First-principles data

r²SCAN + spin-orbit coupling run on Sn2Sb2Te5 [P-3m1, No. 164], valence-band holes (remark: The undoped crystal's own electrons and holes change the coefficient by 10 μV/K or more up to 10¹⁸ per cm³ at 300 K, up to 10¹⁹ at 600 K and up to 10²⁰ at 900 K, and the second set's often at heavier doping and lower temperature too. Those values hang on the gap, and on giving electrons and holes the same relaxation time. r2SCAN usually makes a gap too narrow. HSE06 gives these bands a gap of 0.15 eV) finished: thermopower S with 1e+21 carriers/cm³ at 300 K = 36 μV K⁻¹
r²SCAN + spin-orbit coupling run on CuAuTeSe3 [P21/m, No. 11], CB electrons (remark: The undoped crystal's own electrons and holes change the coefficient by 10 μV/K or more up to 10¹⁹ per cm³ at 300 K, up to 10²⁰ at 600 K and up to 10²⁰ at 900 K, and the second set's often at heavier doping and lower temperature too. Those values hang on the gap, and on giving electrons and holes the same relaxation time. r2SCAN usually makes a gap too narrow. HSE06 gives these bands a gap of 0.37 eV) finished: thermopower S with 1e+21 carriers/cm³ at 300 K = -28 μV K⁻¹